r²SCAN run on a Ge dangling bond (backed by three Ge) with N in place of the Ge near the interface of GeO2 on Ge(001), 0.8 Å into the Ge from interface 1 (remark: one site in one model; shallow levels aren't counted) finished: stable charge across the gap of Ge = 0.00 e